Relaxed structures from a DFT study of randomly placed interstitial C atoms in Ru2Al3 (I4/mmm); 6.0 per 100 lattice sites

They can include metastable forms, forms that only their symmetry keeps from distorting, and reference structures, such as a clean host or a free molecule. Many lattices were held, and may come from another functional. Learned potentials proposed many of the starting structures, and made any amorphous part.

A periodic cell (120 Al, 12 C and 80 Ru atoms), relaxed in PBEsol with the lattice free:
212
Lattice="12.5434 -6.224 -0.0002 -6.265 -12.4344 -0.0001 0.0001 -0.0001 -14.283" pbc="T T T"
Ru 1.618 -14.109 -12.789
Ru 7.835 -14.05 -12.778
Ru -1.561 -13.915 -12.776
Ru -1.487 -10.916 -12.768
Ru 1.65 -10.886 -12.776
Ru 4.666 -10.887 -12.783
Ru -4.698 -10.821 -12.778
Ru -1.509 -7.722 -12.765
Ru 7.798 -7.725 -12.795
Ru -1.578 -4.714 -12.789
Ru 7.83 -4.696 -12.815
Ru 4.737 -17.148 -12.734
Ru 4.739 -14.049 -12.727
Ru 7.765 -10.859 -12.746
Ru 1.58 -7.752 -12.713
Ru 10.971 -7.831 -12.747
Ru 4.667 -7.724 -12.718
Ru 1.582 -4.617 -12.728
Ru 4.637 -4.621 -12.71
Ru 1.532 -1.535 -12.735
Al 3.212 -15.616 -11.46
Al 0.131 -12.475 -11.5
Al 3.173 -12.51 -11.481
Al 6.25 -12.459 -11.498
Al -3.172 -12.411 -11.499
Al 9.357 -12.426 -11.5
Al -3.061 -9.321 -11.484
Al 0.031 -9.334 -11.488
Al 3.146 -9.308 -11.472
Al 6.21 -9.294 -11.507
Al 9.366 -9.335 -11.523
Al 9.425 -6.261 -11.481
Al 0.071 -6.174 -11.458
Al 3.107 -6.192 -11.46
Al 6.212 -6.192 -11.464
Al 12.515 -6.232 -11.487
Al -0.023 -3.12 -11.507
Al 6.257 -3.125 -11.486
Al 3.131 -3.021 -11.494
Al 6.26 -15.574 -11.43
Al -1.486 -13.963 -9.973
Al -1.532 -10.96 -9.967
Al 1.595 -10.909 -9.953
Al 4.696 -10.904 -9.956
Al 7.762 -10.853 -9.972
Al -1.552 -4.633 -9.969
Al 1.51 -1.528 -9.968
Al 4.706 -17.141 -9.9
Al 1.643 -14.044 -9.938
Al 4.732 -14.026 -9.906
Al 7.859 -13.953 -9.928
Al -4.694 -10.927 -9.933
Al 1.57 -7.823 -9.924
Al 4.658 -7.789 -9.928
Al 7.79 -7.79 -9.924
Al 10.928 -7.813 -9.941
Al -1.542 -7.703 -9.935
Al 7.848 -4.702 -9.913
Al 4.679 -4.583 -9.93
Al 1.608 -4.549 -9.943
Ru 3.183 -15.589 -8.665
Ru 0.073 -15.541 -8.702
Ru -3.115 -12.469 -8.666
Ru 0.079 -12.463 -8.711
Ru 3.158 -12.475 -8.689
Ru 6.249 -12.433 -8.695
Ru 9.414 -12.354 -8.67
Ru -0.055 -9.367 -8.653
Ru 3.106 -9.391 -8.691
Ru 6.214 -9.33 -8.7
Ru 9.357 -6.268 -8.668
Ru 0.088 -6.169 -8.651
Ru 12.491 -6.243 -8.69
Ru -0.012 -3.077 -8.704
Ru 3.16 -3.003 -8.655
Ru 6.354 -15.567 -8.642
Ru 9.368 -9.36 -8.644
Ru -3.104 -9.341 -8.614
Ru 3.127 -6.176 -8.6
Ru 6.194 -6.209 -8.641
Al 4.68 -17.161 -7.142
Al -1.154 -13.995 -7.141
Al 1.67 -14.021 -7.142
Al 4.707 -13.983 -7.142
C -3.105 -13.94 -7.141
Al 7.79 -13.613 -7.142
Al -1.455 -11.25 -7.142
Al -4.78 -11.236 -7.142
Al 1.618 -11.01 -7.142
Al 4.644 -10.965 -7.141
Al 7.444 -10.816 -7.141
C 9.38 -10.849 -7.141
C -4.681 -9.31 -7.142
C -1.531 -9.311 -7.142
Al 1.593 -8.166 -7.142
Al 4.673 -8.159 -7.142
Al 7.777 -7.799 -7.142
Al 10.921 -7.76 -7.142
Al -1.555 -7.389 -7.141
C 1.562 -6.232 -7.142
C 4.711 -6.224 -7.142
Al 7.867 -4.655 -7.142
Al -1.241 -4.545 -7.141
Al 1.574 -4.28 -7.141
Al 4.787 -4.294 -7.141
Al 1.21 -1.537 -7.141
Ru -3.104 -9.341 -5.669
Ru 3.127 -6.176 -5.683
Ru 3.183 -15.588 -5.619
Ru 6.353 -15.567 -5.642
Ru 0.073 -15.541 -5.581
Ru -3.114 -12.469 -5.617
Ru 0.079 -12.462 -5.573
Ru 3.158 -12.475 -5.594
Ru 6.249 -12.433 -5.588
Ru 9.414 -12.354 -5.613
Ru -0.055 -9.367 -5.632
Ru 3.106 -9.391 -5.592
Ru 9.368 -9.36 -5.639
Ru 6.214 -9.329 -5.582
Ru 9.357 -6.268 -5.616
Ru 0.088 -6.169 -5.632
Ru 6.194 -6.209 -5.643
Ru 12.491 -6.242 -5.594
Ru -0.013 -3.076 -5.578
Ru 3.16 -3.003 -5.627
Al 4.706 -17.141 -4.384
Al 4.732 -14.026 -4.377
Al 7.859 -13.953 -4.355
Al -4.693 -10.927 -4.351
Al 1.57 -7.822 -4.36
Al 4.659 -7.788 -4.355
Al 7.79 -7.79 -4.36
Al 7.848 -4.702 -4.371
Al 4.68 -4.583 -4.352
Al -1.485 -13.963 -4.309
Al 1.643 -14.044 -4.345
Al -1.532 -10.959 -4.317
Al 1.595 -10.909 -4.33
Al 4.696 -10.904 -4.327
Al 7.761 -10.852 -4.31
Al 10.928 -7.813 -4.342
Al -1.541 -7.702 -4.348
Al -1.552 -4.633 -4.314
Al 1.608 -4.549 -4.339
Al 1.51 -1.527 -4.314
Al 6.26 -15.575 -2.854
Al 3.212 -15.616 -2.823
Al 0.131 -12.475 -2.784
Al 3.172 -12.51 -2.802
Al 6.25 -12.459 -2.786
Al -3.172 -12.411 -2.785
Al 9.357 -12.426 -2.784
Al -3.061 -9.321 -2.8
Al 0.031 -9.333 -2.796
Al 3.146 -9.307 -2.811
Al 6.21 -9.293 -2.777
Al 9.366 -9.335 -2.761
Al 9.425 -6.261 -2.802
Al 0.072 -6.173 -2.825
Al 3.107 -6.192 -2.823
Al 6.212 -6.192 -2.819
Al 12.515 -6.231 -2.797
Al -0.023 -3.119 -2.776
Al 6.257 -3.125 -2.796
Al 3.132 -3.021 -2.789
Ru 4.739 -14.049 -1.556
Ru 1.58 -7.751 -1.57
Ru 4.667 -7.724 -1.564
Ru 1.582 -4.617 -1.555
Ru 4.637 -4.621 -1.572
Ru 4.736 -17.148 -1.549
Ru 1.618 -14.109 -1.495
Ru 7.836 -14.05 -1.506
Ru -1.561 -13.915 -1.507
Ru -1.487 -10.916 -1.516
Ru 1.65 -10.886 -1.508
Ru 4.666 -10.887 -1.5
Ru 7.765 -10.859 -1.538
Ru -4.698 -10.821 -1.505
Ru 10.971 -7.831 -1.537
Ru -1.509 -7.722 -1.519
Ru 7.798 -7.725 -1.488
Ru -1.578 -4.714 -1.495
Ru 7.831 -4.696 -1.468
Ru 1.532 -1.535 -1.548
C 1.522 -15.588 0
Al 3.457 -15.629 0
Al 6.01 -15.586 0
Al 3.264 -12.805 0
Al -3.484 -12.475 0
Al 0.383 -12.461 -0.001
Al 6.202 -12.459 0
C -1.55 -12.402 0
Al 9.024 -12.367 -0.001
C 3.154 -10.883 0
C -4.609 -9.322 0
Al -2.697 -9.319 -0.001
Al 0.151 -9.279 0
Al 6.207 -9.296 0
Al 9.387 -9.336 0
Al 3.148 -8.953 0
C 7.818 -6.264 0
Al 9.766 -6.28 0
Al 12.511 -6.271 0
C -1.588 -6.235 0
Al 0.361 -6.183 0
Al 5.869 -6.186 0
Al 3.112 -6.141 0
Al 0.013 -3.098 0
Al 3.028 -3.083 0
Al 5.857 -3.141 0

A periodic cell (120 Al, 12 C and 80 Ru atoms), relaxed in PBEsol with the lattice free:
212
Lattice="-12.3782 0.0066 0.0001 -0.0001 0.0002 14.2773 -0.0083 15.768 0.0002" pbc="T T T"
Al -9.304 0.014 0
C -3.113 1.515 0
Al -9.264 2.728 0
Al -6.192 3.047 0
Al -0.008 3.067 0
Al -3.101 3.422 0
C -9.274 4.663 0
Al -6.168 5.932 0
Al -0.029 5.907 0
Al -3.107 5.993 0
Al -9.266 6.565 0
C -12.343 7.872 0
C -6.229 7.889 0
C -3.098 7.93 0
Al -9.297 9.217 0
Al -6.203 9.85 0
Al -0.025 9.823 0
Al -3.048 9.869 0
C -9.314 11.121 0
Al -2.714 12.648 0.001
Al -12.327 12.742 0
C -4.648 12.65 0
Al -6.564 12.765 0
Al -9.356 13.061 0
Al -3.041 15.372 0
Al -6.243 15.737 0
Al -12.381 15.765 0
Ru -4.609 1.519 1.509
Ru -10.868 1.568 1.537
Ru -1.595 1.568 1.498
Ru -10.777 4.678 1.502
Ru -7.776 4.669 1.51
Ru -10.873 7.871 1.492
Ru -7.707 7.915 1.496
Ru -4.656 7.929 1.462
Ru -1.532 7.883 1.466
Ru -10.801 11.086 1.498
Ru -7.815 11.098 1.516
Ru -4.645 11.145 1.528
Ru -4.653 14.141 1.527
Ru -7.706 1.529 1.564
Ru -4.666 4.679 1.562
Ru -1.548 4.688 1.557
Ru -1.495 11.084 1.561
Ru -7.776 14.246 1.578
Ru -1.491 14.194 1.557
Ru -10.871 14.257 1.554
Al -9.334 0.034 2.815
Al -0.026 0.05 2.807
Al -9.278 3.066 2.834
Al -6.186 3.092 2.804
Al -3.108 3.137 2.836
Al -0.004 3.135 2.804
Al -12.368 6.226 2.809
Al -9.27 6.315 2.81
Al -6.201 6.284 2.789
Al -3.11 6.258 2.799
Al -12.361 9.503 2.793
Al -9.314 9.451 2.802
Al -3.084 9.542 2.781
Al -6.197 9.581 2.793
Al -12.338 12.636 2.814
Al -9.354 12.703 2.824
Al -6.271 12.652 2.82
Al -3.007 12.65 2.822
Al -6.168 15.721 2.801
Al -3.068 15.71 2.81
Al -7.716 4.748 4.343
Al -10.825 7.872 4.329
Al -7.726 7.944 4.33
Al -4.65 7.946 4.317
Al -1.569 7.881 4.311
Al -7.822 11.078 4.331
Al -4.597 11.097 4.327
Al -4.586 14.147 4.339
Al -7.824 14.203 4.346
Al -7.714 1.481 4.365
Al -4.641 1.484 4.359
Al -10.86 1.598 4.392
Al -1.547 1.594 4.381
Al -10.81 4.719 4.376
Al -1.557 4.726 4.382
Al -4.683 4.756 4.352
Al -10.86 11.024 4.359
Al -1.497 11.019 4.358
Al -10.896 14.231 4.365
Al -1.482 14.195 4.361
Ru -0.009 0.021 5.63
Ru -9.23 3.144 5.639
Ru -3.151 3.147 5.638
Ru -0.005 3.182 5.635
Ru -9.263 6.33 5.56
Ru -3.121 6.337 5.557
Ru -12.379 6.356 5.642
Ru -6.192 6.404 5.576
Ru -9.298 9.472 5.572
Ru -3.092 9.475 5.562
Ru -6.194 9.579 5.631
Ru -12.374 12.595 5.623
Ru -9.361 12.618 5.582
Ru -3.027 12.604 5.58
Ru -6.186 15.635 5.648
Ru -3.058 15.736 5.586
Ru -9.342 15.761 5.604
Ru -6.189 3.12 5.671
Ru -12.378 9.396 5.651
Ru -6.209 12.6 5.671
Al -7.796 1.216 7.138
Al -4.563 1.212 7.138
Al -1.538 1.547 7.138
Al -10.854 1.559 7.138
C -7.75 3.169 7.138
C -4.631 3.167 7.138
Al -10.8 4.774 7.139
Al -1.585 4.776 7.139
Al -7.737 5.123 7.139
Al -4.645 5.124 7.139
Al -10.457 7.872 7.139
Al -7.718 7.949 7.139
Al -1.937 7.885 7.14
C -0.01 7.862 7.139
Al -4.668 7.951 7.14
Al -10.879 11.043 7.139
C -6.193 11.036 7.139
Al -4.245 11.043 7.139
Al -1.505 11.036 7.139
Al -8.143 11.052 7.139
C -6.195 14.141 7.139
Al -4.24 14.141 7.139
Al -10.915 14.203 7.139
Al -8.151 14.154 7.139
Al -1.478 14.187 7.139
Ru -0.009 0.022 8.646
Ru -9.23 3.144 8.638
Ru -6.189 3.12 8.606
Ru -3.151 3.147 8.638
Ru -0.006 3.182 8.64
Ru -12.38 6.356 8.636
Ru -12.378 9.396 8.629
Ru -6.195 9.579 8.648
Ru -6.21 12.6 8.606
Ru -6.186 15.635 8.629
Ru -9.264 6.329 8.718
Ru -3.121 6.337 8.721
Ru -6.193 6.404 8.702
Ru -9.299 9.472 8.706
Ru -3.093 9.476 8.717
Ru -12.375 12.596 8.655
Ru -9.362 12.619 8.696
Ru -3.027 12.605 8.698
Ru -3.059 15.736 8.691
Ru -9.342 15.761 8.673
Al -7.714 1.481 9.912
Al -4.641 1.484 9.917
Al -10.861 1.598 9.884
Al -1.548 1.594 9.895
Al -10.81 4.718 9.901
Al -7.716 4.747 9.934
Al -1.558 4.725 9.895
Al -4.683 4.756 9.926
Al -10.825 7.872 9.949
Al -7.727 7.944 9.949
Al -10.861 11.024 9.919
Al -1.497 11.02 9.921
Al -7.823 11.078 9.948
Al -4.587 14.147 9.938
Al -10.897 14.232 9.912
Al -7.825 14.203 9.931
Al -1.483 14.196 9.916
Al -4.651 7.946 9.962
Al -1.57 7.881 9.968
Al -4.598 11.097 9.951
Al -9.279 3.065 11.443
Al -3.108 3.136 11.441
Al -9.335 0.034 11.462
Al -0.027 0.05 11.47
Al -6.186 3.091 11.473
Al -0.005 3.134 11.474
Al -12.369 6.225 11.468
Al -9.271 6.314 11.468
Al -6.201 6.283 11.488
Al -3.11 6.258 11.478
Al -12.361 9.504 11.485
Al -9.315 9.452 11.476
Al -3.084 9.543 11.497
Al -6.198 9.582 11.485
Al -12.339 12.637 11.464
Al -9.355 12.703 11.454
Al -6.271 12.653 11.458
Al -3.008 12.651 11.456
Al -6.168 15.721 11.477
Al -3.068 15.711 11.468
Ru -7.707 1.529 12.713
Ru -10.868 1.568 12.74
Ru -4.667 4.678 12.716
Ru -1.549 4.687 12.72
Ru -1.495 11.085 12.717
Ru -7.776 14.246 12.699
Ru -1.491 14.195 12.721
Ru -10.871 14.258 12.724
Ru -4.61 1.519 12.768
Ru -1.595 1.567 12.78
Ru -10.778 4.677 12.775
Ru -7.776 4.668 12.767
Ru -10.873 7.871 12.786
Ru -7.708 7.915 12.78
Ru -4.657 7.929 12.815
Ru -1.532 7.883 12.811
Ru -10.801 11.086 12.781
Ru -7.815 11.099 12.762
Ru -4.646 11.146 12.75
Ru -4.653 14.141 12.751

A periodic cell (120 Al, 12 C and 80 Ru atoms), relaxed in PBEsol with the lattice free:
212
Lattice="12.611 -6.1713 0.0003 -6.3218 -12.3752 -0.0004 -0.0037 -3.0924 -14.276" pbc="T T T"
C 4.788 -18.528 -14.273
Al -0.056 -12.39 -14.274
Al 3.169 -11.986 -14.27
C 6.323 -10.822 -14.274
C 9.442 -10.842 -14.267
Al -0.39 -9.37 -14.271
C 1.56 -9.318 -14.269
C -0.041 -4.653 -14.271
Ru 4.704 -20.018 -12.757
Ru -1.627 -17.021 -12.77
Ru 4.735 -17.044 -12.759
Ru 4.695 -13.957 -12.784
Ru 1.626 -13.898 -12.768
Ru 4.846 -10.773 -12.785
Ru 7.9 -10.789 -12.803
Ru 10.978 -10.802 -12.804
Ru 1.532 -7.807 -12.764
Ru 4.738 -7.622 -12.765
Ru 1.44 -4.623 -12.772
Ru 1.536 -16.977 -12.711
Ru 7.913 -17.01 -12.707
Ru 7.866 -13.981 -12.715
Ru -4.711 -13.92 -12.73
Ru -1.57 -13.946 -12.733
Ru -1.596 -10.883 -12.71
Ru 1.569 -10.776 -12.748
Ru -1.636 -7.797 -12.71
Ru 7.882 -7.657 -12.709
Al 6.347 -18.542 -11.457
Al -3.205 -15.486 -11.497
Al 3.157 -15.498 -11.471
Al 6.294 -15.5 -11.477
Al -0.02 -15.444 -11.486
Al -3.159 -12.406 -11.473
Al 0.01 -12.387 -11.494
Al 6.311 -12.433 -11.486
Al 9.423 -12.404 -11.46
Al 3.21 -12.315 -11.495
Al 3.227 -9.244 -11.474
Al 6.311 -9.16 -11.457
Al 9.462 -9.203 -11.452
Al -0.044 -6.268 -11.476
Al 3.045 -6.172 -11.484
Al -0.037 -3.011 -11.473
Al 3.107 -18.526 -11.433
Al -3.154 -9.31 -11.441
Al -0.074 -9.326 -11.433
Al 6.316 -6.117 -11.426
Al 1.626 -13.896 -9.951
Al 1.585 -16.97 -9.911
Al 4.709 -17.024 -9.927
Al 7.905 -16.996 -9.923
Al 4.751 -13.951 -9.944
Al -4.757 -13.906 -9.92
Al -1.638 -13.937 -9.927
Al 7.866 -13.928 -9.91
Al -1.628 -10.872 -9.918
Al 1.641 -10.826 -9.949
Al 4.782 -10.795 -9.939
Al 7.831 -10.797 -9.933
Al 11.061 -10.82 -9.928
Al 1.559 -7.789 -9.93
Al -1.601 -7.74 -9.9
Al 7.873 -7.703 -9.887
Al 11.035 -7.703 -9.893
Al 4.712 -7.646 -9.917
Al 1.509 -4.641 -9.937
Al 4.64 -4.614 -9.927
Ru 3.125 -18.574 -8.671
Ru -3.246 -15.468 -8.684
Ru 3.164 -15.456 -8.691
Ru -3.184 -12.386 -8.669
Ru 3.221 -12.366 -8.716
Ru 6.291 -12.38 -8.696
Ru -3.153 -9.257 -8.668
Ru 3.192 -9.256 -8.705
Ru 6.279 -9.208 -8.68
Ru 0.002 -6.239 -8.685
Ru 3.089 -6.191 -8.692
Ru -0.007 -3.074 -8.678
Ru 6.287 -18.518 -8.622
Ru 6.299 -15.496 -8.628
Ru -0.03 -15.432 -8.592
Ru 0.016 -12.396 -8.6
Ru 9.44 -12.317 -8.65
Ru 0.007 -9.359 -8.644
Ru 9.451 -9.3 -8.64
Ru 6.277 -6.092 -8.628
Al 1.962 -13.879 -7.154
Al 4.763 -13.897 -7.152
Al 7.879 -13.9 -7.151
Al 1.839 -17.018 -7.132
Al 4.394 -17.028 -7.132
C 6.291 -17.007 -7.13
Al -1.993 -13.95 -7.125
Al -4.794 -13.936 -7.126
C -0.017 -13.906 -7.135
Al -4.423 -10.808 -7.133
Al -1.87 -10.819 -7.131
C 0.065 -10.813 -7.144
Al 2.007 -10.802 -7.145
Al 4.748 -10.8 -7.145
Al 7.511 -10.799 -7.148
C 9.449 -10.811 -7.146
Al -1.58 -7.736 -7.149
Al 1.627 -7.738 -7.14
Al 4.666 -7.714 -7.135
Al 7.871 -7.722 -7.132
Al 11.025 -7.734 -7.131
Al -1.223 -4.66 -7.141
Al 1.542 -4.655 -7.134
Al 4.287 -4.644 -7.128
C 6.227 -4.631 -7.126
Ru -0.039 -15.424 -5.662
Ru -0.002 -12.385 -5.675
Ru 9.456 -12.335 -5.67
Ru 0.024 -9.357 -5.655
Ru 6.264 -18.513 -5.627
Ru 6.309 -15.493 -5.644
Ru 3.161 -15.445 -5.592
Ru -3.197 -12.381 -5.584
Ru 3.213 -12.366 -5.584
Ru 6.283 -12.385 -5.625
Ru -3.147 -9.258 -5.612
Ru 3.196 -9.253 -5.58
Ru 9.443 -9.302 -5.643
Ru 6.283 -9.22 -5.6
Ru 0.016 -6.249 -5.611
Ru 3.119 -6.197 -5.57
Ru 9.447 -6.207 -5.583
Ru 6.292 -6.094 -5.626
Ru -0.008 -3.081 -5.587
Ru 3.062 -3.079 -5.56
Al 1.611 -16.979 -4.356
Al 1.602 -13.872 -4.369
Al 4.767 -13.94 -4.363
Al 7.883 -13.9 -4.393
Al 7.83 -10.84 -4.365
Al -1.569 -7.771 -4.39
Al 7.869 -7.725 -4.361
Al 11.02 -7.736 -4.361
Al -1.563 -4.671 -4.372
Al 4.689 -16.986 -4.339
Al -4.814 -13.881 -4.326
Al -1.664 -13.911 -4.332
Al -4.7 -10.824 -4.337
Al -1.624 -10.837 -4.338
Al 1.646 -10.816 -4.334
Al 4.752 -10.812 -4.346
Al 1.575 -7.775 -4.343
Al 4.756 -7.68 -4.348
Al 1.528 -4.678 -4.339
Al 4.647 -4.591 -4.342
Al 0.001 -15.409 -2.855
Al 9.46 -12.412 -2.85
Al 6.246 -18.473 -2.803
Al 3.125 -15.399 -2.833
Al 6.367 -15.444 -2.821
Al -3.182 -12.398 -2.772
Al 3.185 -12.408 -2.812
Al 6.29 -12.409 -2.799
Al -0.006 -12.349 -2.792
Al -3.144 -9.28 -2.811
Al 0.012 -9.304 -2.777
Al 6.308 -9.316 -2.794
Al 9.429 -9.324 -2.819
Al 3.2 -9.213 -2.778
Al -0.063 -6.25 -2.829
Al 3.186 -6.176 -2.801
Al 6.321 -6.085 -2.832
Al 9.464 -6.139 -2.807
Al -0.051 -3.154 -2.797
Al 3.033 -3.074 -2.793
Ru 1.544 -13.884 -1.567
Ru 7.92 -13.913 -1.557
Ru 7.867 -10.887 -1.579
Ru -4.701 -10.827 -1.561
Ru -1.634 -4.71 -1.576
Ru 7.889 -4.566 -1.586
Ru 4.709 -16.926 -1.529
Ru -1.613 -13.936 -1.515
Ru 4.748 -13.95 -1.502
Ru -1.564 -10.854 -1.541
Ru 4.7 -10.854 -1.494
Ru 1.636 -10.812 -1.5
Ru -1.592 -7.789 -1.545
Ru 1.563 -7.692 -1.501
Ru 4.841 -7.677 -1.492
Ru 7.899 -7.706 -1.463
Ru 10.98 -7.717 -1.455
Ru 1.527 -4.711 -1.509
Ru 4.734 -4.539 -1.537
Ru 1.442 -1.524 -1.503
Al 6.342 -18.173 -0.003
Al 0.254 -15.366 -0.003
Al 2.858 -15.42 -0.001
Al 6.716 -15.403 -0.002
Al 3.107 -12.705 0.001
Al 6.379 -12.46 0
Al -3.175 -12.313 -0.001
Al -0.002 -12.346 0
C 3.172 -10.794 0
Al 6.363 -9.668 -0.003
Al 9.415 -9.696 -0.006
Al -3.097 -9.305 -0.001
Al -3.199 -6.298 -0.001
Al 3.492 -6.083 -0.002
Al 6.38 -5.783 -0.008
Al 9.422 -5.801 -0.002
Al -0.132 -3.493 0
Al 2.734 -3.081 -0.002
C 4.645 -3.021 -0.007
